Compound, Space group, Functional, G [GPa], Modulus of elasticity in tension [GPa]
La₂O₂Se, "P3̄m1, no. 164", r2SCAN+rVV10, 52, 133
SrPo, Fm-3m, r2SCAN, 20, 49
CsSO₂F, "P2₁/m, no. 11", r2SCAN+rVV10, 7, 18
MgHgSe2, I-42d, r2SCAN, 15, 42
FeN, "F4̄3m, no. 216", r2SCAN, 61, 163
Zn₃Al₂, "R3̄m, no. 166", r2SCAN, 36, 94
Zr₂InN MAX phase, -, r2SCAN, 86, 216
Mg2PN3, Cmc21, r2SCAN, 94, 237